Calculations on AgSb (Cmcm) with r²SCAN+rVV10 yield an average partial charge on silver by Bader partitioning of -0.02 e and an average partial charge on antimony by Bader partitioning of 0.02 e.
Calculations on C18H10N2S2 (Pmn2_1) with r²SCAN+rVV10 yield a VB1–VB2 splitting of 0.00 eV.
With r²SCAN, we obtain for GeIn2Pt3 (Cmcm) a magnitude of the Ge quadrupole coupling constant of 28.0 MHz and a highest nuclear quadrupole resonance frequency of germanium of 4.49 MHz.
With r²SCAN, we obtain for AgInY6 (I4/mmm) a bulk modulus of 51 GPa.
With r²SCAN+rVV10, we obtain for C2H4O (P2_1/c) a C46 of 0.6 GPa.
Calculations on K2Sc2TeS6 (C2/m) with r²SCAN+rVV10 yield a formation energy from the elements of -1.5 eV atom⁻¹.
With r²SCAN, we obtain for In2YZn (P4/mmm) an average volume per atom of 22 A^3/atom.
Calculations on C3OY8 (R-3m) with r²SCAN+rVV10 yield a reflectivity (450 nm) of 29 %, a reflectivity (550 nm) of 31 %, a reflectivity (633 nm) of 38 % and a reflectivity (650 nm) of 40 %.
Calculations on CuMn2 (P-1) with r²SCAN yield a magnetic moment of 0.0 μB per atom.
With r²SCAN, we obtain for Al3Au6La (P1) a density of states at the Fermi level of 0.30 per eV per atom.
With r²SCAN, we obtain for BCrTa (Pnma) a bulk modulus of 292 GPa.
With r²SCAN, we obtain for GdO2SSm (P3m1) (remark: 4f levels left out) a calculated Eg of 3.3 eV.
With r²SCAN+U+rVV10, we obtain for SrMnInCl5 (C2/c) a largest magnetic moment from the spin density integrated over an atomic sphere of 4.35 μB.
With r²SCAN+rVV10, we obtain for Sb2SrZr (R-3m) an elastic shear modulus of 33.0 GPa, a tensile modulus of 83.1 GPa, a Poisson's coefficient ν of 0.26, a ρ_calc of 5.85 g/cc, a bulk modulus B of 57.7 GPa and an AU of 1.9.
Calculations on In2O6ScY (R3) with r²SCAN yield a C11 of 285 GPa, a C12 of 153 GPa, a C13 of 114 GPa, a C33 of 218 GPa, a C44 of 68.1 GPa and a C14 of 6.6 GPa.
Calculations on K2CuCoCl6 (P-1) with r²SCAN+U yield a magnitude of the Cu quadrupole coupling constant of 63.0 MHz, a highest nuclear quadrupole resonance frequency of copper of 31.5 MHz, an electric field gradient Vzz at Co of 8.35 ×10²¹ V/m², an electric field gradient asymmetry η at the cobalt nucleus of 0.01, a magnitude of the Co quadrupole coupling constant of 84.8 MHz and a highest nuclear quadrupole resonance frequency of cobalt of 18.2 MHz.
With r²SCAN, we obtain for O8Rh3Sr2 (C2/m) a B/G of 3.02, a longitudinal sound velocity of 5.65 km/s, a speed of sound (transverse waves) of 2.71 km/s, an average sound speed v_avg of 3.05 km/s, a Debye temperature TD of 380 K and a κph,min of 1.1 W m⁻¹ K⁻¹.
With r²SCAN, we obtain for TcTiW (Cmcm) an electric field gradient Vzz at Ti of -0.75 ×10²¹ V/m², an electric field gradient asymmetry η at the titanium nucleus of 0.34, a magnitude of the Ti quadrupole coupling constant of 4.47 MHz, a highest nuclear quadrupole resonance frequency of titanium of 0.946 MHz, an electric field gradient Vzz at W of 6.70 ×10²¹ V/m² and an electric field gradient asymmetry η at the tungsten nucleus of 0.31.
With r²SCAN+rVV10, we obtain for Br8Pb2Tl3 (C2/m) a calculated Eg of 0.0 eV.
With r²SCAN+rVV10, we obtain for AsAuBaSr (F-43m) a 5p orbital population per Ba atom (occupied states) of 6.0, an occupied Ba 5p band center relative to the valence band maximum of -13.35 eV, a 5d orbital population per Au atom (occupied states) of 9.9, an occupied Au 5d band center relative to the valence band maximum of -3.94 eV, a 4s orbital population per As atom (occupied states) of 1.8 and an occupied As 4s band center relative to the valence band maximum of -9.38 eV.
With r²SCAN, we obtain for Cu2Hf2Pd3 (C2/m) an unscreened intraband plasma energy of 3.75 eV, a smallest principal Drude plasma energy ħω_p of 3.00 eV, a lowest plasmon energy of 11.05 eV, a solar absorptivity of the opaque material of 48 %, a luminous transmittance of a 10 nm thick film of 26 % and a width of the photon-energy range with hyperbolic dispersion of 0.00 eV.
Calculations on C13H13N5O6 (P-1) with r²SCAN+rVV10 yield a VB1–VB2 splitting of 0.15 eV.
With r²SCAN, we obtain for Cs2F6GaNa (R-3m) an Eg (r2SCAN, no SOC) of 7.30 eV.
With r²SCAN+rVV10, we obtain for Cs2O3Ru (P-62c) an average partial charge on cesium by Bader partitioning of 0.86 e, an average partial charge on ruthenium by Bader partitioning of 1.34 e and an average partial charge on oxygen by Bader partitioning of -1.02 e.